Computed values

Hf3Sn2S2Se8 (space group No. 164), lead atom occupying a tin lattice site, 1 in 6 by HISS -> theoretical gap between filled and empty levels 0.744 eV
TaNb2P3 (space group No. 8), neutral niobium vacancy (site 4 of 4), 48-atom cell by HSE06 -> theoretical gap between filled and empty levels 0.000 eV